## gaseous [HfH4]2
PBE0-D3(BJ) results
molecular dipole moment: 5.15 D
highest occupied molecular orbital (HOMO) energy: -7.73 eV
theoretical frontier orbital energy gap: 4.43 eV
zero-point correction: 138.2 kJ/mol
S° at T = 298 K: 350 J/(mol K)
harmonic wavenumber of the strongest infrared band: 1587 cm^-1

## alpha-As2Se3, Hf atom occupying an As lattice site (HfAs), 4e site, 3-fold Se coordination, ⟨d⟩ = 2.42 Å
r²SCAN+rVV10 results
Bader charge on Hf for defect charge state q = +1: 2.02 e
Bader charge on Hf for defect charge state q = 0: 2.04 e
Bader charge on Hf for defect charge state q = -2: 1.95 e
Bader charge on Hf for defect charge state q = -3: 1.93 e

## Ba2Pd (space group Pnma), r2SCAN structure, axes b < a < c
LAK + Boltzmann transport with a constant relaxation time results
remark: the same calculation in r2SCAN missed its lab check on Hall coefficients for a constant mean free path; so anisotropic that a polycrystal's value can lie far from the mean
ordinary Hall coefficient for B ∥ a and ω_cτ ≪ 1 at 295 K (R_H < 0 for electrons): 25.2 ×10⁻¹⁰ m³/C
ordinary R_H (B ∥ b, B → 0, 295 K): 8.56 ×10⁻¹⁰ m³/C
initial slope dρ_H/dB of the ordinary Hall resistivity at 295 K for B ∥ c (negative if electron-like): 5.80 ×10⁻¹⁰ m³/C
ordinary ⟨R_H⟩ (295 K, B → 0, orientation average): 13.2 ×10⁻¹⁰ m³/C

## reactant complex of the gas-phase addition Ta((CH3)3CN)(N(CH3)2)3 + CH3OH → Ta((CH3)3CNH)(N(CH3)2)3(CH3O), in the singlet electronic state
ωB97X-D3(BJ) results
r_H–O (bond cleaved in the reaction): 0.98 Å
bond order (Mayer) of the H–O bond broken on going from reactants to products: 0.92
r(Ta–O) for the bond made in the reaction: 3.74 Å
Ta-O Mayer bond order (bond formed by the reaction): 0.04
r(H–N) for the bond made in the reaction: 2.02 Å
H-N Mayer bond order (bond formed by the reaction): 0.06

## tetragonal Cu2BaAs2 (space group I4/mmm, No. 139), at the r2SCAN equilibrium geometry
r²SCAN + Boltzmann transport with a constant mean free path results
remark: this method missed its lab check
apparent carrier concentration from the magnitude of the mean Hall coefficient at 295 K: 5.79 ×10²² cm⁻³
Hall mobility per nanometre of carrier mean free path (T = 295 K): 0.709 cm² V⁻¹ s⁻¹

## zinc blende Al0.67Sc0.33N doped with 4.17% Gd on the cation sites, 0 GPa, Al30Sc16Gd2N48 quasirandom supercell, single configuration
r²SCAN+rVV10 results
average QTAIM atomic charge of Al: 2.48 e
average QTAIM atomic charge of Sc: 1.86 e
average QTAIM atomic charge of Gd: 1.84 e
average QTAIM atomic charge of N: -2.25 e

## vacuum-separated Hf0.5Zr0.5O2 (100) slab containing 6 cation planes and constructed from the non-centrosymmetric orthorhombic structure (space group Pca2_1), polar axis c, Hf and Zr in alternate planes, 1×2 cell, bare, doped with 1 Si for Hf per 51 Å² cell, dopants in the outermost cation layer at the face with the lower vacuum level before doping
r²SCAN+rVV10 results
remark: this method missed its lab check; the doped film is only metastable; includes the doped film's leaving its phase with the dopants in the middle
energy of segregation from the middle of the slab (negative if exothermic): -0.323 eV per Si

## 2L InSe in the parallel AbbA BccB structure, out-of-plane pressure of 0.5 GPa, stacking labeled bottom to top, anions in uppercase
rev-vdW-DF2 results
remark: not checked against measurements
electrostatic potential difference (vacuum above minus vacuum below): -10.9 mV
rigid-layer shear (C) mode frequency: 14.7 cm^-1
layer-breathing mode (LBM) frequency for rigid layers: 26.3 cm^-1
atom-averaged electrostatic potential of the upper layer minus that of the lower layer: -11.5 mV